First-principles data

1. Bi5LaNaTi3 in C2/m: r²SCAN+rVV10 mean surface energy of the equilibrium shape 0.51 J/m², share of the equilibrium shape on its main form of face 60 %, flatness of the equilibrium shape 2.77, elongation of the equilibrium shape 1.06, sphericity of the equilibrium shape 0.75, formation energy of a 5 nm particle -0.383 eV per atom
2. Na3YIn2S6 in C2/m, (131) surface, against: water: HSE06, as a correction to r²SCAN ionisation energy by HSE06 6.04 eV, electron affinity by HSE06 2.96 eV
3. Ga2O5Zr in Cmcm: DFT (r2SCAN) volume 12.1 Å³ per atom
4. O2PdZn in P42/mmc: hybrid DFT (HSE06) volume 12.2 Å³ per atom